Y3PtAl3 [C2/m, monoclinic] | DFT-r2SCAN | plasma energy ħω_p: 2.59 eV | root-mean-square Fermi velocity: 3.31 ×10⁵ m/s | bulk resistivity × electron mean free path: 26.3 ×10⁻¹⁶ Ω m² | plasma frequency along the direction where it is lowest: 1.68 eV | maximum plasma energy ħω_p: 3.46 eV | product of resistivity and electron mean free path along the most favourable axis: 15.3 ×10⁻¹⁶ Ω m²
Y5AgSn3 [P63/mcm, hexagonal] | DFT-r2SCAN | plasma energy ħω_p: 2.04 eV | root-mean-square Fermi velocity: 2.62 ×10⁵ m/s | bulk resistivity × electron mean free path: 35.4 ×10⁻¹⁶ Ω m² | plasma frequency along the direction where it is lowest: 1.62 eV | maximum plasma energy ħω_p: 2.69 eV | product of resistivity and electron mean free path along the most favourable axis: 22.1 ×10⁻¹⁶ Ω m²
GdNi4B [P6/mmm] | DFT-r2SCAN | plasma energy ħω_p: 3.51 eV | root-mean-square Fermi velocity: 4.01 ×10⁵ m/s | bulk resistivity × electron mean free path: 16.8 ×10⁻¹⁶ Ω m² | plasma frequency along the direction where it is lowest: 2.68 eV | maximum plasma energy ħω_p: 4.75 eV | product of resistivity and electron mean free path along the most favourable axis: 9.52 ×10⁻¹⁶ Ω m²
HfCoZnAl [F-43m, cubic] | DFT-r2SCAN | plasma energy ħω_p: 1.67 eV | root-mean-square Fermi velocity: 3.01 ×10⁵ m/s | bulk resistivity × electron mean free path: 59.5 ×10⁻¹⁶ Ω m²
La4Ni3Sn [Pmm2, orthorhombic] | DFT-r2SCAN | plasma energy ħω_p: 2.07 eV | root-mean-square Fermi velocity: 2.29 ×10⁵ m/s | bulk resistivity × electron mean free path: 29.8 ×10⁻¹⁶ Ω m² | plasma frequency along the direction where it is lowest: 1.66 eV | maximum plasma energy ħω_p: 2.51 eV | product of resistivity and electron mean free path along the most favourable axis: 19.9 ×10⁻¹⁶ Ω m²
RhPdGe [Pnma, orthorhombic] | DFT-r2SCAN | plasma energy ħω_p: 3.71 eV | root-mean-square Fermi velocity: 4.06 ×10⁵ m/s | bulk resistivity × electron mean free path: 15.7 ×10⁻¹⁶ Ω m² | plasma frequency along the direction where it is lowest: 2.63 eV | maximum plasma energy ħω_p: 4.65 eV | product of resistivity and electron mean free path along the most favourable axis: 10.7 ×10⁻¹⁶ Ω m²
SrMgGa3 [I-4m2, tetragonal] | DFT-r2SCAN | plasma energy ħω_p: 4.54 eV | root-mean-square Fermi velocity: 8.47 ×10⁵ m/s | bulk resistivity × electron mean free path: 20.9 ×10⁻¹⁶ Ω m² | plasma frequency along the direction where it is lowest: 3.53 eV | maximum plasma energy ħω_p: 4.97 eV | product of resistivity and electron mean free path along the most favourable axis: 17.8 ×10⁻¹⁶ Ω m²
CsRb2ZnF6 [P21/c, monoclinic] | DFT-r2SCAN | plasma energy ħω_p: 0.91 eV | root-mean-square Fermi velocity: 0.93 ×10⁵ m/s | bulk resistivity × electron mean free path: 57.9 ×10⁻¹⁶ Ω m² | plasma frequency along the direction where it is lowest: 0.81 eV | maximum plasma energy ħω_p: 0.99 eV | product of resistivity and electron mean free path along the most favourable axis: 51.1 ×10⁻¹⁶ Ω m²
ScMg4Ag5 [P4/mmm] | DFT-r2SCAN | plasma energy ħω_p: 6.12 eV | root-mean-square Fermi velocity: 8.51 ×10⁵ m/s | bulk resistivity × electron mean free path: 11.8 ×10⁻¹⁶ Ω m² | plasma frequency along the direction where it is lowest: 5.46 eV | maximum plasma energy ħω_p: 6.43 eV | product of resistivity and electron mean free path along the most favourable axis: 10.4 ×10⁻¹⁶ Ω m²
PdCu8 [I4/mmm] | DFT-r2SCAN | plasma energy ħω_p: 6.97 eV | root-mean-square Fermi velocity: 9.14 ×10⁵ m/s | bulk resistivity × electron mean free path: 9.67 ×10⁻¹⁶ Ω m² | plasma frequency along the direction where it is lowest: 6.39 eV | maximum plasma energy ħω_p: 7.24 eV | product of resistivity and electron mean free path along the most favourable axis: 9.05 ×10⁻¹⁶ Ω m²
Fr2TlAuCl6 [Fm-3m, cubic] | r2SCAN+rVV10 | plasma energy ħω_p: 1.86 eV | root-mean-square Fermi velocity: 3.57 ×10⁵ m/s | bulk resistivity × electron mean free path: 57.8 ×10⁻¹⁶ Ω m²
Sr2Cu3AuAs4 [P-4m2, tetragonal] | DFT-r2SCAN | plasma energy ħω_p: 4.31 eV | root-mean-square Fermi velocity: 6.07 ×10⁵ m/s | bulk resistivity × electron mean free path: 17.9 ×10⁻¹⁶ Ω m² | plasma frequency along the direction where it is lowest: 2.34 eV | maximum plasma energy ħω_p: 5.02 eV | product of resistivity and electron mean free path along the most favourable axis: 13.5 ×10⁻¹⁶ Ω m²
Ca2GaBi4 [I4/mmm, tetragonal] | r2SCAN+rVV10 | plasma energy ħω_p: 5.92 eV | root-mean-square Fermi velocity: 11.2 ×10⁵ m/s | bulk resistivity × electron mean free path: 16.9 ×10⁻¹⁶ Ω m² | plasma frequency along the direction where it is lowest: 2.98 eV | maximum plasma energy ħω_p: 6.94 eV | product of resistivity and electron mean free path along the most favourable axis: 12.7 ×10⁻¹⁶ Ω m²
Y2PtGa3 [Fmmm, orthorhombic] | DFT-r2SCAN | plasma energy ħω_p: 3.99 eV | root-mean-square Fermi velocity: 5.46 ×10⁵ m/s | bulk resistivity × electron mean free path: 18.2 ×10⁻¹⁶ Ω m² | plasma frequency along the direction where it is lowest: 3.09 eV | maximum plasma energy ħω_p: 5.01 eV | product of resistivity and electron mean free path along the most favourable axis: 11.0 ×10⁻¹⁶ Ω m²
Ti2PdAu [P4/mmm, tetragonal] | DFT-r2SCAN | plasma energy ħω_p: 4.83 eV | root-mean-square Fermi velocity: 4.18 ×10⁵ m/s | bulk resistivity × electron mean free path: 9.24 ×10⁻¹⁶ Ω m² | plasma frequency along the direction where it is lowest: 4.72 eV | maximum plasma energy ħω_p: 5.06 eV | product of resistivity and electron mean free path along the most favourable axis: 9.17 ×10⁻¹⁶ Ω m²
FeNiPd6 [P4/mmm] | DFT-r2SCAN | plasma energy ħω_p: 5.59 eV | root-mean-square Fermi velocity: 4.52 ×10⁵ m/s | bulk resistivity × electron mean free path: 10.0 ×10⁻¹⁶ Ω m² | plasma frequency along the direction where it is lowest: 5.48 eV | maximum plasma energy ħω_p: 5.65 eV | product of resistivity and electron mean free path along the most favourable axis: 9.77 ×10⁻¹⁶ Ω m²
Hf5Ru6Sb [Immm, orthorhombic] | DFT-r2SCAN | plasma energy ħω_p: 2.84 eV | root-mean-square Fermi velocity: 3.49 ×10⁵ m/s | bulk resistivity × electron mean free path: 23.4 ×10⁻¹⁶ Ω m² | plasma frequency along the direction where it is lowest: 2.23 eV | maximum plasma energy ħω_p: 3.27 eV | product of resistivity and electron mean free path along the most favourable axis: 17.4 ×10⁻¹⁶ Ω m²
HfPd3Au2 [Cmmm, orthorhombic] | DFT-r2SCAN | plasma energy ħω_p: 4.42 eV | root-mean-square Fermi velocity: 6.47 ×10⁵ m/s | bulk resistivity × electron mean free path: 17.5 ×10⁻¹⁶ Ω m² | plasma frequency along the direction where it is lowest: 3.20 eV | maximum plasma energy ħω_p: 5.30 eV | product of resistivity and electron mean free path along the most favourable axis: 12.2 ×10⁻¹⁶ Ω m²
BaAl2Ge2 [Pnma] | DFT-r2SCAN | plasma energy ħω_p: 0.75 eV | root-mean-square Fermi velocity: 3.15 ×10⁵ m/s | bulk resistivity × electron mean free path: 291 ×10⁻¹⁶ Ω m² | plasma frequency along the direction where it is lowest: 0.43 eV | maximum plasma energy ħω_p: 1.03 eV | product of resistivity and electron mean free path along the most favourable axis: 169 ×10⁻¹⁶ Ω m²
Ti8Si2Sb [C2/m, monoclinic] | DFT-r2SCAN | plasma energy ħω_p: 1.50 eV | root-mean-square Fermi velocity: 1.54 ×10⁵ m/s | bulk resistivity × electron mean free path: 36.1 ×10⁻¹⁶ Ω m² | plasma frequency along the direction where it is lowest: 1.27 eV | maximum plasma energy ħω_p: 1.68 eV | product of resistivity and electron mean free path along the most favourable axis: 28.9 ×10⁻¹⁶ Ω m²
Sc4Ni2Cu [R-3m, rhombohedral] | DFT-r2SCAN | plasma energy ħω_p: 3.59 eV | root-mean-square Fermi velocity: 3.52 ×10⁵ m/s | bulk resistivity × electron mean free path: 14.1 ×10⁻¹⁶ Ω m² | plasma frequency along the direction where it is lowest: 3.54 eV | maximum plasma energy ħω_p: 3.68 eV | product of resistivity and electron mean free path along the most favourable axis: 13.1 ×10⁻¹⁶ Ω m²
NiCu4 [R-3m, rhombohedral] | DFT-r2SCAN | plasma energy ħω_p: 7.20 eV | root-mean-square Fermi velocity: 7.46 ×10⁵ m/s | bulk resistivity × electron mean free path: 7.48 ×10⁻¹⁶ Ω m² | plasma frequency along the direction where it is lowest: 6.54 eV | maximum plasma energy ħω_p: 7.50 eV | product of resistivity and electron mean free path along the most favourable axis: 6.75 ×10⁻¹⁶ Ω m²
Cs3RbCa2F9 [P-3m1, trigonal] | DFT-r2SCAN | plasma energy ħω_p: 0.48 eV | root-mean-square Fermi velocity: 0.40 ×10⁵ m/s | bulk resistivity × electron mean free path: 95.4 ×10⁻¹⁶ Ω m² | plasma frequency along the direction where it is lowest: 0.47 eV | maximum plasma energy ħω_p: 0.51 eV | product of resistivity and electron mean free path along the most favourable axis: 87.5 ×10⁻¹⁶ Ω m²
SrRhC2 [Amm2] | DFT-r2SCAN | plasma energy ħω_p: 3.38 eV | root-mean-square Fermi velocity: 5.65 ×10⁵ m/s | bulk resistivity × electron mean free path: 24.8 ×10⁻¹⁶ Ω m² | plasma frequency along the direction where it is lowest: 0.30 eV | maximum plasma energy ħω_p: 4.36 eV | product of resistivity and electron mean free path along the most favourable axis: 16.0 ×10⁻¹⁶ Ω m²
YSc5In3 [P63/mcm, hexagonal] | DFT-r2SCAN | plasma energy ħω_p: 2.25 eV | root-mean-square Fermi velocity: 2.26 ×10⁵ m/s | bulk resistivity × electron mean free path: 24.6 ×10⁻¹⁶ Ω m² | plasma frequency along the direction where it is lowest: 2.01 eV | maximum plasma energy ħω_p: 2.67 eV | product of resistivity and electron mean free path along the most favourable axis: 17.3 ×10⁻¹⁶ Ω m²
Mg8Pt2Si [Immm, orthorhombic] | DFT-r2SCAN | plasma energy ħω_p: 4.90 eV | root-mean-square Fermi velocity: 6.98 ×10⁵ m/s | bulk resistivity × electron mean free path: 15.4 ×10⁻¹⁶ Ω m² | plasma frequency along the direction where it is lowest: 4.43 eV | maximum plasma energy ħω_p: 5.53 eV | product of resistivity and electron mean free path along the most favourable axis: 11.9 ×10⁻¹⁶ Ω m²
Y2Te [Pnma] | r2SCAN+rVV10 | plasma energy ħω_p: 1.86 eV | root-mean-square Fermi velocity: 2.31 ×10⁵ m/s | bulk resistivity × electron mean free path: 36.4 ×10⁻¹⁶ Ω m² | plasma frequency along the direction where it is lowest: 1.61 eV | maximum plasma energy ħω_p: 2.13 eV | product of resistivity and electron mean free path along the most favourable axis: 30.8 ×10⁻¹⁶ Ω m²
TiNi3 [P63/mmc, hexagonal] | DFT-r2SCAN | plasma energy ħω_p: 2.25 eV | root-mean-square Fermi velocity: 2.51 ×10⁵ m/s | bulk resistivity × electron mean free path: 36.5 ×10⁻¹⁶ Ω m² | plasma frequency along the direction where it is lowest: 2.07 eV | maximum plasma energy ħω_p: 2.57 eV | product of resistivity and electron mean free path along the most favourable axis: 21.7 ×10⁻¹⁶ Ω m²
Nb3NiAl3Ge2 [P-62m] | DFT-r2SCAN | plasma energy ħω_p: 2.02 eV | root-mean-square Fermi velocity: 3.03 ×10⁵ m/s | bulk resistivity × electron mean free path: 37.7 ×10⁻¹⁶ Ω m² | plasma frequency along the direction where it is lowest: 1.85 eV | maximum plasma energy ħω_p: 2.33 eV | product of resistivity and electron mean free path along the most favourable axis: 28.0 ×10⁻¹⁶ Ω m²
LaAg4 [I4/mmm] | DFT-r2SCAN | plasma energy ħω_p: 4.87 eV | root-mean-square Fermi velocity: 7.09 ×10⁵ m/s | bulk resistivity × electron mean free path: 15.5 ×10⁻¹⁶ Ω m² | plasma frequency along the direction where it is lowest: 4.30 eV | maximum plasma energy ħω_p: 5.13 eV | product of resistivity and electron mean free path along the most favourable axis: 14.3 ×10⁻¹⁶ Ω m²
Mg6RhAg5 [Immm, orthorhombic] | DFT-r2SCAN | plasma energy ħω_p: 6.28 eV | root-mean-square Fermi velocity: 8.91 ×10⁵ m/s | bulk resistivity × electron mean free path: 11.7 ×10⁻¹⁶ Ω m² | plasma frequency along the direction where it is lowest: 5.65 eV | maximum plasma energy ħω_p: 6.68 eV | product of resistivity and electron mean free path along the most favourable axis: 10.4 ×10⁻¹⁶ Ω m²
LaMg2InGe [I4mm, tetragonal] | DFT-r2SCAN | plasma energy ħω_p: 3.57 eV | root-mean-square Fermi velocity: 5.47 ×10⁵ m/s | bulk resistivity × electron mean free path: 22.7 ×10⁻¹⁶ Ω m² | plasma frequency along the direction where it is lowest: 3.32 eV | maximum plasma energy ħω_p: 4.03 eV | product of resistivity and electron mean free path along the most favourable axis: 17.8 ×10⁻¹⁶ Ω m²